Compound & Symmetry & Theory & Theoretical minimum direct band gap [eV] \\
\hline
BaSiSe3 & C2/m & HSE & 3.11 \\